| Formula | System | Method | Remark | Result |
|---|---|---|---|---|
| pristine Co(0001) | reaction MoO2Cl2 → MoOCl2* + O* at a full inhibitor layer of butanethiol (bound by BuSH → C4H9S* + ½ H2; 6.1 per nm²), supercell area of 1.47 nm² | optB88-vdW//r2SCAN+rVV10 | not checked against measurements; the inhibitors move aside, over an unknown barrier | final-state energy with products adsorbed, relative to reactants at infinite separation 1.03 eV |
| the reaction WO2I* → WO2* + I* on Si-terminated tetragonal WSi2(112) | - | RPBE//rev-vdW-DF2 | this method puts whole depositions too far uphill; the surface itself rearranges | ΔE_rxn (species adsorbed separately) -0.06 eV |